Calculated properties

| Formula | Symmetry | Case | Functional | Remark | Result | measured |
|---|---|---|---|---|---|---|
| CuPt-ordered InAs0.5Sb0.5 | - | ε_biax = +1.5% in the (10-10) plane, all other strains zero | CHGNet 0.3.0 (machine-learned potential) | - | energy relative to the unstrained structure 3.230 meV/atom; mean in-plane normal stress in the tension-positive convention 1.006 GPa | - |
| Ba3Ti2PbO9 | Amm2 | - | DFT (PBE) | - | volume per atom 14.1 Å3/atom | - |
| CoNi | P63/mmc | - | DFT-LDA | - | DOS near EF (about ±0.2 eV) 1.047 states/eV per atom; avg. Fermi velocity vF 3.161 10⁵ m/s; spin polarisation in the vicinity of the Fermi level -69.08 %; largest local magnetic moment (spin contribution) 1.633 μB | CoNi (Fm-3m): ordered moment = 1.8 μB (for Co, neutron diffraction) |
| ordered GaSe0.25S0.75 | - | ultrathin sheet | DFT-LDA | doubtful | reciprocal of the direction-averaged inverse hole effective mass 3.685 mₑ | - |
| CrVO4-type titanium orthosilicate | - | - | rigid-ion Morse (force field) | - | volume per atom 11.0 Å3/atom | - |
| InGaSSe | - | sheet, +1% biaxial strain in its plane | DFT-LDA | doubtful | valence band maximum below the vacuum level 6.14 eV | - |
| MnFe2Pt3Ni6 | Pmm2 | ε_biax = +1.2% in the (100) plane | DFT (PBEsol) | - | DOS near EF (about ±0.4 eV) 0.787 states/eV per atom; spin polarisation in the vicinity of the Fermi level -35.50 %; largest local magnetic moment (spin contribution) 3.405 μB; energy relative to the unstrained structure 2.784 meV/atom; mean in-plane normal stress in the tension-positive convention 3.258 GPa | - |
| CdHgPBr | Pmm2 | under uniaxial strain of +0.5% in the [010] direction | DFT (PBEsol) | without LO-TO splitting | highest Γ-point phonon frequency 368 cm^-1 | - |
| Mn2PCl | P3m1 | - | DFT (PBEsol) | not the ground state | DOS near EF (about ±0.2 eV) 0.696 states/eV per atom; avg. Fermi velocity vF 1.465 10⁵ m/s; spin polarisation in the vicinity of the Fermi level -72.90 %; largest local magnetic moment (spin contribution) 3.683 μB | - |
| Ti3MoAl8 | Imm2 | ε_biax = +1.5% in the (001) plane | EAM (force field) | - | volume per atom 17.3 Å3/atom | - |
| NaTiV2O6 | Cm | - | DFT (PBEsol) | - | mean distance d_avg of the 6 nearest atoms from the Na site 2.396 Å | - |
| HfO2 | P42/mnm | on the lattice of TiO2 | HSEsol | - | calculated electronic band gap 5.87 eV | unstrained HfO2 (monoclinic, P21/c): band gap = 5.8 eV |